First-principles data

Task: estimate the r2SCAN ΔSCF on r2SCAN+rVV10 geometries result for a surface Hf atom (bonded to 6 O, and to N of the adsorbate; 1.8 Å below the adsorbate-free surface's top heavy atom; one of 2 alike) beside the adsorbed product of the step O-Hf(NMe2)3* + O3 → O-Hf(NMe2)2(NMeCH2-OOOH)* (earlier: Hf(NMe2)4 binds at O-H and loses NMe2 as HNMe2) on hydroxylated monoclinic HfO$_{2}$($\bar{1}$11) surface (2.3 terminal OH/nm², 2.3 bridging OH/nm²) (adsorption density 0.76 nm⁻²) (remark: its lab check passed, but had no case like this; its calibration, in a metal, may not carry over; the product may have lower forms; less sure for a transition metal in a compound).
Answer: core-level Hf 4f7/2 binding energy (from the vacuum level of the adsorbate-free surface, calibrated to one measured line) 21.36 eV